First-principles data

Task: estimate the PBEsol ΔSCF on r²SCAN+rVV10 geometries result for a surface Zr atom (bonded to 6 O, and to O of the adsorbate; 1.6 Å below the adsorbate-free surface's top heavy atom; one of 2 alike) beside intact adsorbed Si(nPr)(OMe)3 on hydroxylated monoclinic ZrO₂(1̄11) surface (4.5 bridging OH/nm²) (0.75 nm⁻² coverage) (remark: its lab check passed, but had no case like this; its calibration, in a metal, may not carry over; a bond of the surface opens; less sure for a transition metal in a compound).
Answer: Zr 3d5/2 core ionization energy (relative to the vacuum level of the surface with no adsorbate, calibrated using one experimental peak) 185.84 eV